Calculated properties

r2SCAN+rVV10 gives a single W atom adsorbed on bare Si(100) in the p(2×2) asymmetric-dimer reconstruction a distance to the nearest Si atom (at the easiest hop's saddle) of 2.43 Å, a height above the clean surface's outermost atom (at the easiest hop's saddle) of 1.22 Å, a Bader charge (at the easiest hop's saddle) of 0.24 e and a magnitude of its Hirshfeld spin moment (at the easiest hop's saddle) of 3.47 μB.

r2SCAN+rVV10 predicts that a single W adatom on bare NiSi(010), in the setting Pnma, whose b is the shortest axis (remark: the thin slab distorts; the surface is metastable, as it has a lower form) has a distance to the nearest Si atom (at the easiest hop's saddle) of 2.35 Å, a height above the clean surface's outermost atom (at the easiest hop's saddle) of 1.47 Å, a Bader charge (at the easiest hop's saddle) of 0.05 e and a magnitude of its Hirshfeld spin moment (at the easiest hop's saddle) of 2.81 μB.

r2SCAN+rVV10 gives a single Ru adatom on bare C54-TiSi2(001) (remark: probably depends on the cell's size; the thin slab distorts; the surface is metastable, as it has a lower form) a distance to the nearest Si atom (at the easiest hop's saddle) of 2.19 Å, a height above the clean surface's outermost atom (at the easiest hop's saddle) of 1.41 Å, a Bader charge (at the easiest hop's saddle) of -1.01 e and a magnitude of its Hirshfeld spin moment (at the easiest hop's saddle) of 0.00 μB.

r2SCAN+rVV10 gives a single Co adatom on Cu(100) with Si in a quarter of its top layer (remark: the adatom is metastable, as it's lower once it enters or rearranges the surface; the added element's arrangement is assumed) a distance to the nearest Si atom (at its lowest site) of 2.27 Å, a height above the clean surface's outermost atom (at its lowest site) of 1.47 Å, a Bader charge (at its lowest site) of 0.04 e and a magnitude of its Hirshfeld spin moment (at its lowest site) of 2.02 μB.

r2SCAN+rVV10 gives a single Ir adatom at an Si-substituted B-type step of Ir(111), with every second edge atom replaced by Si (remark: the adatom is metastable, as it's lower once it enters or rearranges the surface; the added element's arrangement is assumed) a distance to the nearest Si atom (at the step's foot) of 2.26 Å, a Bader charge (at the step's foot) of -0.63 e and a magnitude of its Hirshfeld spin moment (at the step's foot) of 0.01 μB.

r2SCAN+rVV10 predicts that a single Co adatom on Mo(110) with Si in a quarter of its top layer (remark: functionals disagree on its spin; the added element's arrangement is assumed) has a distance to the nearest Si atom (at its lowest site) of 2.24 Å, a height above the clean surface's outermost atom (at its lowest site) of 1.39 Å, a Bader charge (at its lowest site) of -0.39 e and a magnitude of its Hirshfeld spin moment (at its lowest site) of 1.78 μB.

r2SCAN+rVV10 predicts that a single Ru adatom on Ta(110) with Si in a quarter of its top layer (remark: the added element's arrangement is assumed) has a distance to the nearest Si atom (at its lowest site) of 2.33 Å, a height above the clean surface's outermost atom (at its lowest site) of 1.19 Å, a Bader charge (at its lowest site) of -1.19 e and a magnitude of its Hirshfeld spin moment (at its lowest site) of 0.00 μB.